First-principles data

## ordered Hf0.5Zr0.5AsP [Pm, no. 6], +2.4% uniaxial strain along [100], other dimensions held
PET-MAD-S 1.6 (machine-learned potential) results
strain-induced change in total energy: 6.137 meV atom⁻¹
stress along the uniaxial loading direction (positive for tension): 4.489 GPa